* lattice diffusion of Bi in fcc Ir: DFT (PBEsol) (remark: the same calculation in r2SCAN missed its lab check) relative stability of substitutional Bi (energy above the lowest-energy Bi state there) 0.00 eV, substitutional bismuth–iridium vacancy pair energy relative to the most stable bismuth state there 0.99 eV